| Crystal | Space group | Method | Result |
|---|---|---|---|
| La4CoAu2 | C2/m | r2SCAN | electrons per atom (filled shells, La 5d) 2.2; band centre from the Fermi level (filled shells, La 5d) -1.76 eV; electrons per atom (filled shells, La 4f) 0.2; band centre from the Fermi level (filled shells, La 4f) -1.60 eV; electrons per atom (filled shells, Co 3d) 8.0; band centre from the Fermi level (filled shells, Co 3d) -1.68 eV |
| La2Pt4ZnSb3 | P-4m2 | r2SCAN | electrons per atom (filled shells, Zn 3d) 10; band centre from the Fermi level (filled shells, Zn 3d) -7.38 eV; electrons per atom (filled shells, Sb 5s) 1.5; band centre from the Fermi level (filled shells, Sb 5s) -10.47 eV; electrons per atom (filled shells, Sb 5p) 3.4; band centre from the Fermi level (filled shells, Sb 5p) -4.17 eV |
| AgAu4Ga | Imma | r2SCAN | electrons per atom (filled shells, Ga 4p) 2.3; band centre from the Fermi level (filled shells, Ga 4p) -4.52 eV |
| Zr6InAl | Pm-3 | r2SCAN | electrons per atom (filled shells, Al 3p) 2.5; band centre from the Fermi level (filled shells, Al 3p) -2.18 eV |
| Na3Ba(O2)4 | I4/mmm | r2SCAN | electrons per atom (filled shells, Ba 5p) 5.9; band centre from the Fermi level (filled shells, Ba 5p) -11.92 eV; electrons per atom (filled shells, O 2p) 4.4; band centre from the Fermi level (filled shells, O 2p) -4.28 eV |
| C6H6BiCl4N3 | P-1 | r2SCAN+rVV10 | electrons per atom (filled shells, N 2p) 3.0; band centre from the valence band top (filled shells, N 2p) -5.91 eV; electrons per atom (filled shells, H 1s) 0.6; band centre from the valence band top (filled shells, H 1s) -5.74 eV; electrons per atom (filled shells, Cl 3p) 5.5; band centre from the valence band top (filled shells, Cl 3p) -1.46 eV |
| CsOs(PO4)2 | P-3 | r2SCAN | electrons per atom (filled shells, O 2p) 5.0; band centre from the valence band top (filled shells, O 2p) -3.95 eV |
| K8HBr3Cl4 | R-3m | r2SCAN+rVV10 | electrons per atom (filled shells, K 3p) 6.0; band centre from the valence band top (filled shells, K 3p) -12.92 eV; electrons per atom (filled shells, H 1s) 1.6; band centre from the valence band top (filled shells, H 1s) -0.03 eV; electrons per atom (filled shells, Br 4p) 5.8; band centre from the valence band top (filled shells, Br 4p) -2.08 eV |